DFT results

formula, space group, functional, result
C8H24N2O4S, No. 137, r2SCAN+rVV10, electric field gradient (EFG) V_zz at oxygen nuclei 13.2 ×10²¹ V/m²; EFG asymmetry parameter η at the O site 0.00; size of the O NMR quadrupolar coupling C_Q 8.17 MHz; max. NQR freq. (O) 2.45 MHz; electric field gradient (EFG) V_zz at nitrogen nuclei -0.28 ×10²¹ V/m²; EFG asymmetry parameter η at the N site 0.89
TaWTe4, Cm, r2SCAN+rVV10, electric field gradient (EFG) V_zz at tantalum nuclei -10.3 ×10²¹ V/m²; EFG asymmetry parameter η at the Ta site 0.41; size of the Ta NMR quadrupolar coupling C_Q 789 MHz; max. NQR freq. (Ta) 166 MHz; electric field gradient (EFG) V_zz at tungsten nuclei -16.2 ×10²¹ V/m²; EFG asymmetry parameter η at the W site 0.90
LaYNiPt, Amm2, r²SCAN, electric field gradient (EFG) V_zz at nickel nuclei 3.77 ×10²¹ V/m²; EFG asymmetry parameter η at the Ni site 0.66; size of the Ni NMR quadrupolar coupling C_Q 14.8 MHz; max. NQR freq. (Ni) 7.91 MHz
LaRh2Si2, No. 139, r²SCAN, electric field gradient (EFG) V_zz at lanthanum nuclei -6.47 ×10²¹ V/m²; EFG asymmetry parameter η at the La site 0.00; size of the La NMR quadrupolar coupling C_Q 32.3 MHz; max. NQR freq. (La) 6.91 MHz; electric field gradient (EFG) V_zz at rhodium nuclei -3.41 ×10²¹ V/m²; EFG asymmetry parameter η at the Rh site 0.00